At the r²SCAN level, ZrMnFe (Amm2) shows an elastic constant (C44) of 76.5 GPa, an elastic constant (C55) of 74.4 GPa and an elastic constant (C66) of 72.1 GPa.
According to r²SCAN, monoclinic ordered AuIn0.5Ga0.5 (P21/m, monoclinic) has an elastic constant (C46) of -3.2 GPa.
At the r²SCAN level, orthorhombic TaMo5 (Cmmm, orthorhombic) shows an elastic constant (C11) of 415 GPa, an elastic constant (C12) of 214 GPa, an elastic constant (C13) of 156 GPa, an elastic constant (C22) of 421 GPa, an elastic constant (C23) of 154 GPa and an elastic constant (C33) of 478 GPa.
According to r²SCAN, tetragonal Sc3Mg2Ag (P4/mmm, tetragonal) has an elastic constant (C11) of 87.9 GPa, an elastic constant (C12) of 50.2 GPa, an elastic constant (C13) of 50.0 GPa, an elastic constant (C33) of 68.6 GPa, an elastic constant (C44) of 53.2 GPa and an elastic constant (C66) of 52.4 GPa.
According to r²SCAN, monoclinic Ba3IrAu (P21/m, monoclinic) has an elastic constant (C44) of 12.2 GPa, an elastic constant (C55) of 6.9 GPa, an elastic constant (C66) of 11.5 GPa, an elastic constant (C15) of -2.0 GPa, an elastic constant (C25) of 0.0 GPa and an elastic constant (C35) of -4.9 GPa.
At the r²SCAN level, orthorhombic V6Al2C (Immm, orthorhombic) shows an elastic constant (C44) of 122 GPa, an elastic constant (C55) of 123 GPa and an elastic constant (C66) of 84.1 GPa.
According to r2SCAN+U, Ca2Cr3O8 (P-1) has an elastic constant (C11) of 268 GPa, an elastic constant (C12) of 114 GPa, an elastic constant (C13) of 84.4 GPa, an elastic constant (C22) of 253 GPa, an elastic constant (C23) of 78.9 GPa and an elastic constant (C33) of 221 GPa.
At the r²SCAN level, Ca3HfRh4 (P4/mmm) shows an elastic constant (C11) of 161 GPa, an elastic constant (C12) of 66.1 GPa, an elastic constant (C13) of 68.6 GPa, an elastic constant (C33) of 124 GPa, an elastic constant (C44) of 41.5 GPa and an elastic constant (C66) of 43.0 GPa.
According to r2SCAN+rVV10, NbOBr3 (P-421m) has an elastic constant (C11) of 20.9 GPa, an elastic constant (C12) of 13.0 GPa, an elastic constant (C13) of 7.4 GPa, an elastic constant (C33) of 82.7 GPa, an elastic constant (C44) of 11.0 GPa and an elastic constant (C66) of 12.2 GPa.
According to r²SCAN, tetragonal Hf5RuZn4 (P4/mmm, tetragonal) has an elastic constant (C11) of 200 GPa, an elastic constant (C12) of 112 GPa, an elastic constant (C13) of 114 GPa, an elastic constant (C33) of 173 GPa, an elastic constant (C44) of 83.1 GPa and an elastic constant (C66) of 91.9 GPa.
According to r2SCAN+rVV10, triclinic C20H20N6O8Zn (P-1, triclinic) has an elastic constant (C45) of -1.2 GPa, an elastic constant (C46) of -0.8 GPa and an elastic constant (C56) of -5.6 GPa.
According to r2SCAN+U, rhombohedral CrWF6 (R-3, rhombohedral) has an elastic constant (C11) of 60.1 GPa, an elastic constant (C12) of -0.8 GPa, an elastic constant (C13) of 32.3 GPa, an elastic constant (C33) of 73.0 GPa, an elastic constant (C44) of 53.7 GPa and an elastic constant (C14) of -28.0 GPa.